DFT results

Formula & Space group & Case & Method & Result \\
\hline
Cs$_{3}$TaO$_{2}$S$_{2}$ & Imm2, no. 44 & at 1.5 GPa & TASK & calculated smallest direct gap 5.036 eV \\
TiPtAg & I4mm, no. 107 & - & PET-OMat-S (machine-learned potential) & lowest optical phonon at the zone centre (negative if imaginary) 118.1 cm⁻¹ \\